Calculated properties

| Compound | Space group | Functional | Result |
|---|---|---|---|
| Mo3KS3 | P6_3/m, No. 176 | r²SCAN | ratio of absorption cross-section to particle volume for a small sphere suspended in water at wavelengths of 400 to 700 nm 4.9 μm²/μm³; ratio of absorption cross-section to particle volume for a small sphere suspended in water at wavelengths of 700 to 1350 nm 0.90 μm²/μm³ |
| Ru2VTa3 | P4/mmm, No. 123 | r²SCAN | calculated band-gap energy 0.00 eV |
| Al3GaPt4Ca2 | P-4m2, No. 115 | r²SCAN | formation energy -1.06 eV per atom |
| Au2CsF7 | C2/c, No. 15 | r²SCAN with spin–orbit coupling | spin splitting of the valence band 0.00 meV; spin-splitting coefficient α_VB 0.00 eV Å; SOC-induced conduction-band spin splitting 0.00 meV; conduction-band spin-splitting coefficient α 0.00 eV Å |
| HgLiNaSe2 | C2/m, No. 12 | r²SCAN+rVV10 | magnitude of C_Q(Li) 0.135 MHz; maximum lithium nuclear quadrupole resonance (NQR) frequency 0.068 MHz |
| Y5Ru4Pt | P4/mmm | r²SCAN | unscreened intraband plasma energy 5.36 eV; minimum unscreened ħω_p over polarizations 5.22 eV; lowest plasmon energy 11.59 eV; quasi-static Q_LSPR (−ε_1/ε_2) at 633 nm 0.28; opaque-surface solar absorptance α_sol 40 %; visible light transmission (VLT) through a 10 nm film 37 % |
| K2PaNpO6 | Fm-3m | r²SCAN | formation energy -3.17 eV per atom |
| AuTa8 | I4/mmm, No. 139 | r²SCAN | calculated band-gap energy 0.00 eV |
| CoTl2Cl4 | P2_1/m, No. 11 | HSE | calculated band-gap energy 4.05 eV |
| HgCuNa2F8 | P-1, No. 2 | r²SCAN with spin–orbit coupling | μ_orb of Hg (spins ∥ [1 0.22 −0.60]) 0.068 Bohr magnetons; μ_orb of Hg (spins ∥ [−0.94 1 −0.26]) 0.065 Bohr magnetons |
| ZrSc2La | P4/mmm, No. 123 | r²SCAN | 5d-projected local density of states at the Fermi level per eV per lanthanum atom 1.45; 4f-projected local density of states at the Fermi level per eV per lanthanum atom 0.17; 3d-projected local density of states at the Fermi level per eV per scandium atom 1.08; 4d-projected local density of states at the Fermi level per eV per zirconium atom 1.36 |
| AgPd8Ba3 | R3m, No. 160 | r²SCAN | ε_2^inter(3 eV) 12; ε_2^inter(5 eV) 6.5 |
| YNbPd2Sn2 | Pmn21 | r²SCAN | average net Bader charge per Y atom 1.70 e; average net Bader charge per Nb atom 1.29 e; average net Bader charge per Pd atom -1.31 e; average net Bader charge per Sn atom -0.18 e |
| NpFePbO6 | P-31c, No. 163 | r²SCAN+U | conduction-band density-of-states effective mass 18 mₑ; effective density of states in the conduction band at room temperature 2e+21 cm⁻³; energy separation to the next conduction band of the same spin 0.00 eV; hole mass 2.4 mₑ; effective hole mass for density of states calculations 3.8 mₑ; effective valence band density of states (300 K) 1.9e+20 cm⁻³ |
| La5Pt2Au2 | Cmce | r²SCAN | plasma energy ħω_p 2.20 eV; rms electron group velocity at E_F 2.32 ×10⁵ m/s; ρ_0λ product 26.0 ×10⁻¹⁶ Ω m²; lowest plasma frequency ω_p 1.95 eV; maximum plasma energy ħω_p 2.42 eV; ρ_0λ along the best axis 22.2 ×10⁻¹⁶ Ω m² |
| Co14Sr21O43 | P-1, No. 2 | r²SCAN+U | mean atomic volume 13.5 Å³/atom |